Computed values

trigonal AcLiSbH (P3m1, trigonal), neutral actinium self-interstitial, 32-atom supercell, referenced to the pure elements; r²SCAN; formation energy E_f: 6.67 eV
trigonal Al3Ru6NbTi2 (P-3m1, trigonal), tantalum atom occupying a niobium lattice site, 1 out of 4; HSEsol; DOS near E_F (about ±0.4 eV): 0.540 states/eV per atom
GaSF, tin atom occupying a gallium lattice site in a sheet, 1 out of 12; BLYP (remark: doubtful: it includes the strain energy of another functional's geometry); substitution energy: 1.81 eV
monoclinic GeO2, (001)-oriented surface, t_film = 4.4 Å; GGA-PBEsol; VBM depth below vacuum: 7.12 eV
tetragonal CdPb2SSe2 (I4mm, tetragonal), (100)-oriented surface, t_film = 8.4 Å; WC; electron affinity (EA): 3.78 eV
orthorhombic InCoYLa (Cmc21, orthorhombic); PET-OMat-S (machine-learned potential); formation energy per atom: -0.30 eV/atom
rhombohedral ZnAuMgBa (R3m, rhombohedral), (11-20)-oriented surface, t_film = 9.4 Å; DFT-LDA; DOS near E_F (about ±0.2 eV): 0.670 states/eV per atom
La3Pt2NiSn3, (10-10) film, about 13 Å thick (on the ordered crystal's own axes), with Lu for the outermost La; SOGGA; DOS near E_F (about ±0.2 eV): 0.542 states/eV per atom
tetragonal IrSr5Ba4 (I4/mmm, tetragonal); GGA-PBEsol; DOS near E_F (about ±0.4 eV): 1.151 states/eV per atom
orthorhombic SnMgSr (Pnma, orthorhombic); PBEsol+D3(BJ) (remark: doubtful: it includes the strain energy of another functional's geometry); formation energy per atom: -0.69 eV/atom
rhombohedral Tl2Zn3Se6 (R3, rhombohedral); GGA-PBEsol; G_Hill: 19.28 GPa; VRH Young's modulus: 50.15 GPa; elastic modulus C11: 74.29 GPa; elastic modulus C12: 34.55 GPa; elastic modulus C13: 19.89 GPa; elastic modulus C33: 80.32 GPa
orthorhombic NaO (Cmce, orthorhombic); WC (remark: doubtful: it includes the strain energy of another functional's geometry); formation energy per atom: -1.07 eV/atom; vs measured: Na2O2 (P-62m): formation enthalpy = -510.9 kJ/mol (298 K)
KTaN2 (I-42d), neutral O interstitial, 32-atom cell, from the pure elements; MACE-MPA-0 (machine-learned potential); formation energy E_f: -0.57 eV
Zr4AlC3 (P63/mmc); GGA-PBEsol; DOS near E_F (about ±0.4 eV): 0.273 states/eV per atom
orthorhombic MoPAs (Cmc21, orthorhombic), (010)-oriented surface, t_film = 11.5 Å; r²SCAN; avg. NN distance r_NN: 2.371 Å; vertical distance between the film's topmost and bottommost nuclei: 10.50 Å; shortest interatomic distance: 2.278 Å
NbNi4Al5 (P4/mmm), neutral Ni vacancy (site 1 of 2), 40-atom cell; r²SCAN; DOS near E_F (about ±0.4 eV): 0.401 states/eV per atom